Calculated properties

Task: estimate the r2SCAN result for MgTiIrIn (space group P4mm).
Answer: per-atom electron population of the occupied In(5p) states 2.7 and DOS-weighted average of E − EF over occupied In 5p states -3.22 eV

Q: What does r2SCAN give for NiIr4CuGa2 (space group P4/mmm, no. 123)?
A: The interband imaginary permittivity ε″ at 0.5 eV is 30, the interband imaginary permittivity ε″ at 0.75 eV is 43, the interband imaginary permittivity ε″ at 1 eV is 33, the interband imaginary permittivity ε″ at 1.25 eV is 23, the interband imaginary permittivity ε″ at 1.5 eV is 22 and the interband imaginary permittivity ε″ at 2 eV is 22.

Q: What does r2SCAN give for Al3O4F (space group Cc, no. 9)?
A: The single-crystal elastic constant C44 is 131 GPa, the single-crystal elastic constant C55 is 117 GPa, the single-crystal elastic constant C66 is 106 GPa, the single-crystal elastic constant C15 is -3.3 GPa, the single-crystal elastic constant C25 is 12.3 GPa and the single-crystal elastic constant C35 is -21.1 GPa.

Task: estimate the r2SCAN+U result for Ba4YbMn3O12 (space group R-3m).
Answer: per-atom electron population of the occupied Mn(3d) states 4.8, DOS-weighted average of E − EF over occupied Mn 3d states -3.62 eV, per-atom electron population of the occupied O(2p) states 5.1 and DOS-weighted average of E − EF over occupied O 2p states -2.09 eV

Q: What does r2SCAN+rVV10 give for Ba2Ca2BiSbO (space group I4mm)?
A: The mean atomic volume is 30.5 Å³ per atom.

Q: What does r2SCAN give for MnGa12 (space group Im-3m, no. 229)?
A: The formation enthalpy is 0.01 eV per atom.

Task: estimate the r2SCAN+rVV10 result for CaEu2I6 (space group P-31m).
Answer: mean atomic volume 42.8 Å³ per atom

Task: estimate the r2SCAN result for LaAu2As2 (space group Cmcm).
Answer: bare plasma frequency ωpl 4.28 eV, Fermi-surface rms average of vF 7.07 ×10⁵ m/s, ρ0λ product 21.3 ×10⁻¹⁶ Ω m², lowest free-carrier plasma energy 1.85 eV, maximum plasma frequency 5.33 eV and ρλ along the most favorable axis 14.9 ×10⁻¹⁶ Ω m²

Q: What does r2SCAN+rVV10 shifted to the HSE06 gap give for Rb2HgNpBr6 (space group R-3, no. 148)?
A: The index of refraction at 589 nm for light polarized perpendicular to the c-axis is 1.20 and the c-axis refractive index at 589 nm is 1.18.

Task: estimate the r2SCAN result for PdPtAl (space group P6_3/mmc, no. 194).
Answer: ρλ along the worst axis 28.1 ×10⁻¹⁶ Ω m²

Q: What does r2SCAN+U give for Fe3Pa(BO3)4 (space group P1, no. 1)?
A: The mean atomic volume is 10.3 Å³ per atom.

Q: What does r2SCAN give for LaCuGa (space group P-6m2, no. 187)?
A: The mean atomic volume is 22.1 Å³ per atom.